Computed values

Calculations on MgSnSi2O7 [C2] with DFT (PBE) yield a mean atomic volume of 11.6 Å³ per atom. With DFT (LDA), we obtain for Al3B5N8 [P3m1] a mean atomic volume of 9.5 Å³ per atom.